DFT results

With r²SCAN+D3(BJ)-ATM, we obtain for In$_3$AgAs$_2$Se$_2$ (P$\bar{4}$m2) a formation energy of -0.44 eV/atom.